Relaxed structures from a DFT study of F on Sb's site in Al2SbAs (P-4m2)

They can include metastable forms and reference structures, such as a clean host or a free molecule. Learned potentials proposed many of the starting structures, and made any amorphous part.

A periodic cell (Al24As12FSb11, charge -2), relaxed in HSE06:
48
Lattice="-4.1789 -8.3578 -5.9181 4.1789 -8.3578 5.9181 -8.3578 4.1789 5.9181" pbc="T T T"
Al -4.255 -6.947 -4.388
As -6.268 -6.333 -2.956
As -2.108 -6.306 -2.966
Al -6.313 -8.39 -1.587
Al -1.991 -8.348 -1.557
Al -6.419 -4.241 -1.585
Al -2.067 -4.191 -1.58
Al -1.915 -12.561 -1.517
Sb -8.71 -4.214 -0.123
F -1.079 -15.565 0.002
Sb -4.103 -12.604 -0.003
Sb -4.162 -8.398 -0.015
Sb -4.247 -4.205 -0.012
Sb -0.013 -3.863 0.119
Al -8.415 -2.166 1.547
Al -4.153 -10.499 1.586
Al 0.117 -10.515 1.642
Al -4.158 -6.298 1.589
Al -8.391 -6.231 1.569
Al 0.093 -6.126 1.612
Al -4.175 -2.078 1.572
Al 0.104 -1.459 1.704
As -6.259 -10.505 2.94
As -2.046 -10.512 2.946
As -6.27 -6.29 2.939
As -2.033 -6.289 2.948
As -6.302 -2.111 2.928
As -2.071 -2.092 2.944
As -10.377 -6.283 3.053
Al -6.895 -12.65 4.205
Al -6.271 -8.409 4.302
Al -1.933 -8.414 4.308
Al -6.247 -4.194 4.312
Al -2.031 -4.186 4.309
Al -6.365 -0.002 4.306
Al 2.827 -8.262 4.418
Sb 0.278 -8.452 5.775
Sb -4.102 -8.429 5.835
Sb -4.136 -4.213 5.915
Sb -4.235 0.011 5.898
Sb -8.284 -4.147 6.01
Sb -8.216 -8.558 6.08
Al 0.042 -6.41 7.45
Al -4.172 -6.368 7.471
Al -4.145 -2.072 7.477
As -2.072 -6.345 8.786
As -6.166 -2.077 8.9
As -6.165 -6.247 8.959

A periodic cell (Al24As12FSb11, charge +2), relaxed in DD-RSH-CAM with forces of up to 0.24 eV/Å left:
48
Lattice="-4.1789 -8.3578 -5.9181 4.1789 -8.3578 5.9181 -8.3578 4.1789 5.9181" pbc="T T T"
As -2.044 -10.438 -2.841
As -6.344 -6.252 -2.834
As -2.063 -6.256 -2.834
Al -2.073 -12.572 -1.511
Al -2.119 -8.351 -1.464
Al -6.259 -8.346 -1.491
Al -6.457 -4.133 -1.477
Al -2.178 -4.129 -1.492
Sb 0.024 -8.36 0.049
Sb -8.691 -4.167 0.029
Sb -0.014 -4.14 0.016
Sb -4.165 -12.519 0.057
Sb -4.198 -8.352 0.112
Sb -4.302 -4.178 0.069
Al 0.011 -10.46 1.65
Al -8.387 -6.261 1.595
Al 0.012 -6.267 1.649
Al -8.399 -2.066 1.589
Al -4.195 -2.067 1.608
Al -4.168 -10.456 1.671
Al -4.181 -6.254 1.676
Al -0.024 -14.23 1.999
Al -0.004 -2.448 1.978
As -6.319 -10.437 2.95
As -2.07 -10.46 3.021
As -6.306 -6.258 2.979
As -2.06 -6.263 3.011
As -6.306 -2.079 2.953
As -2.139 -2.068 3.055
Al -6.571 -12.54 4.21
Al 2.383 -8.361 4.231
Al -6.192 -8.361 4.31
Al -6.277 -4.166 4.322
Al -6.298 0.011 4.296
Al -1.903 -8.361 4.355
Al -2.087 -4.204 4.396
Sb -8.285 -8.398 5.928
Sb -4.072 -8.384 5.873
Sb 0.288 -8.35 5.929
Sb -4.205 -4.176 5.935
Sb -4.233 0.034 5.904
Al -4.186 -6.315 7.449
Al 0.003 -6.264 7.519
Al -4.186 -2.049 7.463
As -2.134 -6.282 8.844
As -6.221 -6.299 8.888
As -6.216 -2.065 8.893
F -4.18 -4.191 10.651

A periodic cell (Al24As12FSb11, charge +1, net moment 1 μB), relaxed in DD-RSH-CAM with forces of up to 0.39 eV/Å left:
48
Lattice="-4.1789 -8.3578 -5.9181 4.1789 -8.3578 5.9181 -8.3578 4.1789 5.9181" pbc="T T T"
Al -4.173 -6.348 -4.109
As -6.31 -6.272 -2.869
As -2.048 -10.43 -2.849
As -2.05 -6.267 -2.848
Al -2.047 -12.565 -1.534
Al -2.067 -8.351 -1.483
Al -6.295 -8.348 -1.511
Al -6.416 -4.16 -1.523
Al -2.153 -4.149 -1.512
Sb -4.145 -12.536 0.036
Sb -8.657 -4.177 -0.009
Sb -4.191 -8.351 0.066
Sb 0.041 -8.358 0.074
Sb -4.282 -4.172 0.058
Sb -0.027 -4.013 0.057
Al -4.155 -10.454 1.63
Al 0.022 -10.524 1.618
Al -8.396 -6.249 1.606
Al 0.019 -6.204 1.621
Al -8.396 -2.084 1.585
Al -4.182 -2.065 1.618
Al -4.182 -6.263 1.653
Al 0.007 -1.983 1.799
As -6.299 -10.439 2.921
As -2.06 -10.469 2.991
As -6.301 -6.267 2.976
As -2.056 -6.262 2.987
As -6.304 -2.075 2.955
As -2.123 -2.06 3.037
Al -6.547 -12.548 4.177
Al 2.37 -8.374 4.189
Al -6.227 -8.377 4.315
Al -1.903 -8.367 4.327
Al -6.277 -4.169 4.32
Al -6.331 0.017 4.313
Al -2.054 -4.187 4.356
Sb -4.075 -8.398 5.853
Sb 0.287 -8.364 5.903
Sb -4.177 -4.177 5.904
Sb -4.245 0.039 5.914
Sb -8.293 -8.522 5.963
Al -4.172 -6.319 7.426
Al 0.032 -6.281 7.51
Al -4.182 -2.058 7.452
As -2.116 -6.298 8.819
As -6.216 -6.32 8.857
As -6.218 -2.064 8.873
F -4.164 -4.202 10.555

A periodic cell (Al24As12FSb11), relaxed in DD-RSH-CAM with forces of up to 0.32 eV/Å left:
48
Lattice="-4.1789 -8.3578 -5.9181 4.1789 -8.3578 5.9181 -8.3578 4.1789 5.9181" pbc="T T T"
F -4.149 -8.337 -4.499
Al -4.156 -6.502 -4.135
As -2.041 -10.43 -2.888
As -6.301 -6.274 -2.921
Al -2.013 -12.586 -1.589
Al -6.453 -4.167 -1.566
Al -2.138 -4.12 -1.559
Al -6.312 -8.343 -1.549
Al -2.039 -8.343 -1.519
Sb -8.756 -4.177 -0.131
Sb -4.121 -12.553 -0.007
Sb -4.185 -8.356 0.022
Sb -4.296 -4.16 0.01
Sb -0.018 -3.92 0.041
Al -8.405 -6.205 1.532
Al -8.397 -2.117 1.502
Al -4.173 -2.018 1.546
Al 0.053 -10.561 1.577
Al -4.155 -10.469 1.596
Al -4.178 -6.257 1.609
Al 0.054 -6.165 1.582
Al 0.014 -1.813 1.771
As -6.292 -10.488 2.893
As -2.043 -10.474 2.944
As -6.308 -6.27 2.926
As -2.037 -6.267 2.938
As -6.306 -2.069 2.896
As -10.394 -2.073 3.031
As -2.115 -2.057 2.99
Al -6.906 -12.565 4.191
Al -6.222 -8.41 4.248
Al 2.76 -8.378 4.212
Al -6.352 0.046 4.241
Al -1.837 -8.374 4.289
Al -6.257 -4.164 4.269
Al -2.036 -4.186 4.309
Sb -4.046 -8.408 5.776
Sb 0.416 -8.364 5.789
Sb -8.266 -8.608 5.943
Sb -4.158 -4.181 5.87
Sb -4.269 0.048 5.867
Sb -8.293 -4.178 5.965
Al -4.163 -6.348 7.389
Al 0.035 -6.328 7.444
Al -4.171 -2.044 7.422
As -6.199 -6.288 8.83
As -2.104 -6.27 8.768
As -6.198 -2.092 8.843

A periodic cell (Al24As12FSb11, charge -1, net moment 1 μB), relaxed in DD-RSH-CAM with forces of up to 0.38 eV/Å left:
48
Lattice="-4.1789 -8.3578 -5.9181 4.1789 -8.3578 5.9181 -8.3578 4.1789 5.9181" pbc="T T T"
F -4.154 -8.31 -4.464
Al -4.158 -6.472 -4.163
As -2.062 -10.429 -2.904
As -6.286 -6.257 -2.912
As -2.044 -6.254 -2.895
Al -2.034 -12.563 -1.593
Al -6.303 -8.342 -1.555
Al -2.132 -4.14 -1.564
Al -2.029 -8.348 -1.534
Al -6.439 -4.162 -1.547
Sb -8.761 -4.176 -0.142
Sb -4.128 -12.544 0.014
Sb -4.172 -8.359 0.02
Sb -4.274 -4.165 0.024
Sb -0.013 -3.956 0.046
Al -8.413 -6.199 1.531
Al -8.399 -2.128 1.506
Al -4.163 -2.011 1.549
Al 0.053 -10.556 1.599
Al -4.16 -10.456 1.62
Al -4.179 -6.265 1.619
Al 0.058 -6.172 1.595
Al 0.014 -1.803 1.7
As -6.294 -10.473 2.923
As -6.317 -6.263 2.93
As -2.039 -6.268 2.948
As -6.301 -2.079 2.895
As -2.044 -10.466 2.963
As -2.095 -2.059 2.98
Al -6.95 -12.571 4.178
Al 2.806 -8.383 4.208
Al -6.234 -8.389 4.265
Al -1.859 -8.367 4.319
Al -6.268 -4.166 4.283
Al -2.036 -4.179 4.313
Al -6.339 0.023 4.253
Sb -4.069 -8.395 5.807
Sb 0.415 -8.356 5.784
Sb -8.285 -8.568 5.948
Sb -4.162 -4.173 5.882
Sb -4.254 0.036 5.881
Sb -8.301 -4.183 5.988
Al -4.161 -6.325 7.422
Al 0.042 -6.335 7.46
Al -4.175 -2.055 7.457
As -2.094 -6.287 8.789
As -6.198 -6.296 8.851
As -6.204 -2.086 8.871

A periodic cell (Al24As12FSb11, charge -2), relaxed in DD-RSH-CAM with forces of up to 0.36 eV/Å left:
48
Lattice="-4.1789 -8.3578 -5.9181 4.1789 -8.3578 5.9181 -8.3578 4.1789 5.9181" pbc="T T T"
Al -4.256 -6.947 -4.394
As -6.267 -6.333 -2.959
As -2.112 -6.306 -2.969
Al -6.314 -8.39 -1.589
Al -1.99 -8.348 -1.559
Al -6.42 -4.242 -1.586
Al -2.069 -4.193 -1.581
Al -1.913 -12.56 -1.517
Sb -8.713 -4.214 -0.125
F -1.077 -15.566 0.003
Sb -4.103 -12.604 -0.003
Sb -4.162 -8.399 -0.017
Sb -4.248 -4.205 -0.012
Sb -0.015 -3.861 0.121
Al -8.416 -2.166 1.547
Al -4.154 -10.5 1.588
Al 0.119 -10.516 1.645
Al -4.157 -6.298 1.589
Al -8.391 -6.23 1.569
Al 0.094 -6.125 1.614
Al -4.175 -2.077 1.572
Al 0.104 -1.457 1.696
As -6.259 -10.508 2.944
As -2.045 -10.512 2.946
As -6.27 -6.29 2.938
As -2.032 -6.289 2.948
As -6.303 -2.111 2.927
As -2.068 -2.092 2.94
As -10.38 -6.283 3.05
Al -6.897 -12.65 4.212
Al -6.271 -8.409 4.301
Al -1.93 -8.414 4.307
Al -6.247 -4.194 4.311
Al -2.03 -4.185 4.308
Al -6.368 -0.003 4.305
Al 2.828 -8.261 4.424
Sb 0.284 -8.452 5.774
Sb -4.1 -8.428 5.834
Sb -4.135 -4.214 5.916
Sb -4.237 0.011 5.898
Sb -8.284 -4.148 6.012
Sb -8.215 -8.561 6.083
Al -4.173 -6.368 7.473
Al 0.041 -6.411 7.45
Al -4.145 -2.071 7.479
As -2.072 -6.342 8.789
As -6.166 -2.078 8.903
As -6.163 -6.244 8.964
